crystal, symmetry, system, functional, remark, result
Pd2TeSe3, P21, "neutral palladium antisite on the tellurium site (PdTe), 24-atom cell, chemical potentials of the pure elements", GGA-PBE, -, E_f 1.50 eV
SmMn2Si2, I4/mmm, "germanium substituting for silicon (GeSi), substitution level 1/10", GGA-PBEsol, doubtful, DOS near EF (about ±0.4 eV) 1.767 states/eV per atom; electron spin polarization in an energy window around EF 57.75 %